First-principles data

Crystal & Symmetry & Case & Method & Remark & Result & experiment \\
\hline
Ti$_{2}$V$_{2}$Si$_{3}$Ge & Fmm2 & - & PBEsol & - & density of states within about 0.4 eV of the Fermi energy 0.646 states/eV per atom; TiVGe$_{2}$–TiVSi$_{2}$ mixing energy (Pmm2 endmembers as reference) 7.325 meV per atom & - \\
ordered GaP$_{0.2}$As$_{0.8}$ & R3m & - & PET-MAD-S 1.6 (machine-learned potential) & without LO-TO splitting & highest-frequency Γ mode without LO–TO splitting 356 cm^-1 & - \\
GeSi$_{2}$C$_{2}$Sn & P3m1 & - & PBEsol & - & density of states within about 0.2 eV of the Fermi energy 0.137 states/eV per atom & - \\
PdNiGeSi & Pmn2$_{1}$ & (1 0 0) facet, 5.1 Å thick layer & PBE & - & average nearest-neighbor distance 2.334 Å; vertical distance between the film's topmost and bottommost nuclei 3.494 Å; shortest interatomic contact 2.263 Å & - \\
KAgTe & P4/nmm & (1 0 0) facet, 9.4 Å thick layer & PBEsol & - & theoretical minimum direct band gap 0.905 eV & - \\
Zr$_{2}$VN$_{3}$ & P-3m1 & Sn incorporated on the Zr sublattice ($\mathrm{Sn_{Zr}}$), x_Sn = 12.5% & PBE & doubtful & density of states within about 0.4 eV of the Fermi energy 0.489 states/eV per atom & - \\
Si$_{2}$GeO$_{6}$ & C2 & - & MACE-MPA-0 (machine-learned potential) & - & E$_{form}$ -2.57 eV per atom & - \\
ordered MoS$_{1.5}$Se$_{0.5}$ & P2$_{1}$/m & atomically thin sheet, 1L & r2SCAN+rVV10 & - & electron effective mass 0.46 m_0 & - \\
Ni3Sn-type Ti$_{3}$In & - & (0001) facet, 9.5 Å thick layer & LDA & - & density of states within about 0.2 eV of the Fermi energy 1.692 states/eV per atom & - \\
In$_{2}$GaSb$_{3}$ & P3m1 & (11-20) facet, 9.0 Å thick layer & PET-OMAD-S (machine-learned potential) & - & surface energy per unit area 0.42 J/m^2 & - \\
Fe2P-type Pt$_{2}$Ge & - & (10-10) facet, 17.6 Å thick layer & PBE & - & electron work function 4.96 eV & - \\
GeAsSe & - & neutral Ge on the As site ($\mathrm{Ge_{As}}$) in a sheet, simulation box of 24 atoms & PBE+D3(BJ) & - & electron affinity 4.91 eV & - \\
SnSi$_{2}$N$_{4}$ & P2$_{1}$/m & - & PBEsol & - & speed of sound (longitudinal, polycrystalline) 7.976 km s⁻¹; isotropic aggregate V$_{S}$ 3.865 km s⁻¹; Debye temperature from elastic constants 559.8 K & - \\
ordered Cd$_{0.5}$Zn$_{0.5}$Sb$_{2}$ & F222 & (1 1 0) facet, 6.9 Å thick layer & PBE & - & average nearest-neighbor distance 2.752 Å; vertical distance between the film's topmost and bottommost nuclei 7.059 Å; shortest interatomic contact 2.657 Å & - \\
Ba$_{2}$PtAuAs$_{2}$ & P-6m2 & - & PET-MAD-S 1.6 (machine-learned potential) & without LO-TO splitting & highest-frequency Γ mode without LO–TO splitting 152 cm^-1 & - \\
SnSSe & Cm & atomically thin sheet, 1L & HSE06@PBE & doubtful & IP 6.67 eV & - \\
PZT 50/50 & P4/mmm & - & LDA & doubtful: it includes the strain energy of another functional's geometry & E$_{form}$ -2.67 eV per atom & - \\
ordered Ge$_{0.5}$Si$_{0.5}$O$_{2}$ & P2$_{1}$/c & (0 0 1) facet, 4.7 Å thick layer & PBEsol & - & theoretical band gap 4.25 eV & - \\
TaVO4 & Cmmm & (100) surface, 9.8 Å film & vdW-DF & - & theoretical band gap 0.00 eV & - \\
bcc niobium & - & (0 0 1) facet, 21.5 Å thick layer & optB86b-vdW & - & electron work function 3.81 eV & work function = 4.02 eV (bcc, single crystal, (001) face) \\
diyttrium carbide & - & (11-20)-oriented film, approximately 7 Å thick, with Ti on the outermost Y sites & HSE06 & - & theoretical band gap 0.00 eV & - \\
BGSe & Pc & neutral Li interstitial ($\mathrm{Li_{i}}$), simulation box of 24 atoms & r2SCAN & - & maximum host-atom displacement 1.064 Å & - \\
SbAsTa$_{2}$O$_{8}$ & Pnn2 & - & MACE-MPA-0 (machine-learned potential) & doubtful: the cell and its end members may not have kept one structure & AsTaO$_{4}$–SbTaO$_{4}$ mixing energy (Pnna endmembers as reference) 0.487 meV per atom & - \\
HfZrS4 & P-3m1 & P substituting for S (next to 3 Hf), under +1.5% of biaxial strain in the (0001) plane, 1 in 16 & r2SCAN & doubtful: it includes the strain energy of another functional's geometry & substitution energy E$_{sub}$ 3.03 eV & - \\